Calculated properties

Formula  Space group  System  Functional  Remark  Result  experimental value
FeCo3Pt2Ni2  P-4m2  P = 4 GPa  DFT-HSE06  -  mean density of states in a window of roughly ±0.2 eV centred on EF 0.285 states/eV per atom; electron spin polarization in an energy window around EF -30.80 %; maximum atom-resolved spin moment 3.438 μB  -
CaClI  C2/m  -  r²SCAN+D3(BJ)  doubtful  directional harmonic mean hole mass ⟨1/mh*⟩⁻¹ 1.091 m₀  -
ordered RbTe0.75Se0.25  Pm  under biaxial strain of +3% in the (001) plane  DFT-HSE06  -  a 6.146 angstrom; lattice constant b 4.969 angstrom; lattice parameter c 10.82 angstrom; theoretical density 4.040 g/cm^3; mean NN distance 3.170 angstrom; shortest Rb–neighbor distance in the first coordination shell 3.503 angstrom  -
WSn3Se8  P3m1  -  r²SCAN+rVV10  -  theoretical density 6.462 g/cm^3; mean NN distance 2.668 angstrom; a 3.728 angstrom; lattice parameter c 25.01 angstrom; average of the 6 shortest interatomic distances from the W site 2.607 angstrom  -
C10H4Cl5NO2S  P-1  -  r²SCAN+rVV10  doubtful  effective mass of electrons 5.72 m₀  -
LuAu2  P6/mmm  -  DFT-PBEsol  -  mean density of states in a window of roughly ±0.4 eV centred on EF 0.555 states/eV per atom  -
TiTa2NiAl8  Fmmm  Fmmm order with 80% unlike pairs  DFT-r2SCAN  -  theoretical density 6.200 g/cm^3; mean NN distance 2.692 angstrom; a 7.825 angstrom; lattice constant b 7.829 angstrom; lattice parameter c 23.93 angstrom  -
C6H12S2  P-1  P = 1.5 GPa  GW (G0W0@HSE06)  -  theoretical direct band gap 5.119 eV  -
MnFe2Pt  I-4m2  -  DFT-PBEsol  not the ground state  mean density of states in a window of roughly ±0.2 eV centred on EF 1.274 states/eV per atom; mean Fermi speed 3.060 10⁵ m/s; electron spin polarization in an energy window around EF 15.77 %; maximum atom-resolved spin moment 1.820 μB; magneto-crystalline anisotropy energy per atom (positive values indicate an easy axis) -0.127 meV atom⁻¹; magneto-crystalline anisotropy energy (MAE) per volume (positive values favour an easy axis) -1.762 MJ/m³  -
Mo6SnPb  Pm-3  -1.5% biaxial strain in the (001) plane  DFT-PBEsol  -  mean atomic volume 16.2 Å³ per atom  -
BaSrSbCl  R3m  -  PBEsol+D3(BJ)  -  E_form -1.66 eV/atom  -
CoRuNi2  Pm  -  DFT-PBEsol  doubtful  magnetic moment 0.47 Bohr magnetons per atom  -
Ag2SbF8  C2/m  -  HSE06+D3(BJ)  doubtful: it includes the strain energy of another functional's geometry  E_form -1.72 eV/atom  -
NaH6PO6  P212121  -  DFT-r2SCAN  -  static k value 5.1  -
VSTe  R-3m  -  OFR2  -  mean density of states in a window of roughly ±0.2 eV centred on EF 0.660 states/eV per atom; electron spin polarization in an energy window around EF 73.96 %; maximum atom-resolved spin moment 1.264 μB  -
TaMn3Pd12  P4/mmm  -  PBEsol+DMFT  -  largest long-lived d-shell local moment in the paramagnetic state 4.151 μB; instantaneous d-shell moment (maximum over sites) 4.225 μB  -
Zr4Hg  C2/m  -  DFT-r2SCAN  -  average of the 10 shortest interatomic distances from the Hg site 3.104 angstrom  -
Nd2FeIrO6  P4/mmm  -  PET-OMat-S (machine-learned potential)  without LO-TO splitting  highest optical phonon frequency at Γ 773 cm⁻¹  -
CaNi3Si2  P6/mmm  under biaxial strain of -1% in the (10-10) plane  DFT-r2SCAN  -  lattice parameter c 3.535 angstrom; theoretical density 5.516 g/cm^3; mean NN distance 2.423 angstrom; shortest Ni–neighbor distance in the first coordination shell 2.308 angstrom; longest Ni bond length in the first coordination shell 2.600 angstrom; out-of-plane strain normal to (10-10) 0.893 %  -
Y2Ni2O7  Fd-3m  -  DFT-HSE06  -  bulk modulus 214 GPa  -
Nb2Se  P4/nmm  under biaxial strain of +1% in the (001) plane  r²SCAN+D3(BJ)  -  out-of-plane strain normal to (001) -0.689 %  -
SrNb2S6  P-31m  -  DFT-HSE06  -  theoretical direct band gap 1.855 eV; median energy of optical transitions 3.910 eV  -
TaV3Pd4  P-1  -  PET-OMAD-S (machine-learned potential)  -  ΘD (elastic) 301.2 K  -
Cu2InAlO4  P2/m  at 1.5 GPa  DFT-PBEsol  without LO-TO splitting  highest optical phonon frequency at Γ 710 cm⁻¹  -
K2AgAuS2  P-6m2  -  MACE-MPA-0 (machine-learned potential)  -  E_form -0.65 eV/atom  -
ordered CaAl1.5Ga2.5  Amm2  under biaxial strain of +2% in the (010) plane  DFT-PBEsol  doubtful  strain energy per atom 5.695 meV atom⁻¹  -
Ti2TaAl  P4/mmm  -  DFT-r2SCAN  -  mean density of states in a window of roughly ±0.2 eV centred on EF 1.002 states/eV per atom; mean Fermi speed 3.441 10⁵ m/s  -
C10H4Br4N2  Cc  -  r²SCAN+D3(BJ)-ATM  -  effective mass of electrons 3.51 m₀  -
C3Br5AuClN  P21/m  -  HSE06+D3  doubtful: the cell's symmetry or starting geometry may have kept it from a lower structure  effective mass of electrons 1.49 m₀  -
VCrIr6  P4/mmm  -  DFT-PBEsol  -  reflectivity at 589 nm 67.25 %; n at 589 nm 4.496; k (589 nm) 4.970; n at 193 nm 1.002; k (193 nm) 2.214  -
Pb4SnS2Se3  R-3m  under biaxial strain of +2% in the (0001) plane  DFT (LDA)  -  mean atomic volume 27.1 Å³ per atom  -
aluminium telluride  I41md  -  DFT-HSE06  -  theoretical direct band gap 2.615 eV; median energy of optical transitions 5.280 eV  Al2Te3 (wurtzite, P63mc): optical gap = 2.2 eV (300 K)